First-principles data

Calculations on AgGaO2 [Pna2_1] with GGA-PBEsol (remark: doubtful: the gap is so narrow that the bands may be inverted) yield an electron band mass of 0.21 m0.
With GGA-PBEsol, we obtain for BaTa2S6 [C2/m] ((100) plane strained biaxially by -1%) (remark: doubtful) an electron band mass of 0.87 m0.
Calculations on Ag2CdSiS3Te [Pc] with r²SCAN yield an electron band mass of 0.22 m0.
With GGA-PBEsol, we obtain for Ga4P3Bi [I-42m] an electron band mass of 0.05 m0.
With TASK, we obtain for TlAgPtF6 [P312] an electron band mass of 2.41 m0.
With HSE, we obtain for Hg3PbTe4 [P-43m] an electron band mass of 0.20 m0.
Calculations on RbTiSe2 [C2/c] with r²SCAN (remark: doubtful) yield an electron band mass of 1.86 m0.
Experiment gives ZnSe (zincblende, F-43m) an electron mass of 0.14 m_e (300 K). With SOGGA11, we obtain for ZnSe [R3m] an electron band mass of 0.13 m0.
Calculations on ScHSSe [Cmc21] with rev-vdW-DF2 yield an electron band mass of 0.91 m0.
With GGA-PBEsol, we obtain for MgBe3S3Se [Pmm2] (remark: doubtful) an electron band mass of 0.41 m0.
Calculations on C4H10F4PbS2 [P2_1/c] with vdW-DF3-opt1 (remark: doubtful) yield an electron band mass of 3.44 m0.
With SOGGA, we obtain for Sr2AgO2Br [R-3m] an electron band mass of 0.54 m0.
Experiment gives unstrained Ne (solid, Fm-3m) an electron mass of 0.5 m_e (from Wannier series of CH3I impurity, impurity exciton spectra). With GLLB-SC, we obtain for Ne [Im-3m] ((001) plane strained biaxially by +1%) an electron band mass of 0.82 m0.
Calculations on LaYSn2Sb2O12 [P31m] ((0001) plane strained biaxially by +2.25%) with GGA-PBEsol yield an electron band mass of 0.47 m0.
With HSE12, we obtain for C4H6N2Te3 [P2_1/c] (remark: doubtful) an electron band mass of 2.47 m0.
With r²SCAN, we obtain for BaBi2Sc2S7 [R32] an electron band mass of 2.40 m0.
Calculations on HgZn5S5Se [P3m1] with GGA-PBEsol yield an electron band mass of 0.14 m0.
With GLLB-SC, we obtain for CuBSSe [Cc] an electron band mass of 0.41 m0.
With r²SCAN, we obtain for tetragonal zircon BiVO4 [I4_1/amd] an electron band mass of 1.31 m0.
When BaTiO3 (P4mm) is measured, the electron mass is 6.5 m_e (n-type). With r²SCAN, we obtain for orthorhombic BaTiO3 (shear strain of +3.6% between the [001] and [010] directions) an electron band mass of 0.76 m0.
With rev-vdW-DF2, we obtain for B2S2O9 [C2] (under 6 GPa) an electron band mass of 0.69 m0.
Calculations on Zr3Si2GeN8 [Cm] (under 10 GPa) with GGA-PBEsol yield an electron band mass of 0.31 m0.
Calculations on Y3Sc3In2N8 [P2/m] with LAK yield an electron band mass of 0.35 m0.
With HSE, we obtain for Ba2GaNbO6 [P4/mmm] (-2.4% axial strain in the [100] direction) (remark: doubtful) an electron band mass of 0.43 m0.